Simulation summary

compound  case  theory  mean in-plane Young's modulus of the sheet [N/m]
aluminum nitride (AlN)  2D sheet  DFT-PBEsol  112.5
Ba<sub>3</sub>SrF<sub>4</sub>I<sub>4</sub>  2D sheet  DFT-PBEsol  40.36
Hf<sub>2</sub>ZrS<sub>6</sub>  2D sheet  DFT-PBE  76.07